Calculated properties

ReSi (P2₁3), relaxed using the r2SCAN functional; r²SCAN + spin-orbit coupling; product of bulk resistivity and electron mean free path, ρ₀λ, for constant mean free path: 13.9 ×10⁻¹⁶ Ω m²
pristine Mo(110), reaction TiCl4 → TiCl2* + Cl* + Cl* (in which further bonds part too), surface cell area 1.12 nm²; rev-vdW-DF2//r²SCAN+rVV10 (remark: r2SCAN+rVV10 missed its lab check on barriers; a higher saddle may lie on the way; an unconfirmed saddle; the saddle may be that of another motion); transition-state energy referenced to the reactants at infinite separation: -3.65 eV; largest barrier from a minimum on the path itself: 0.01 eV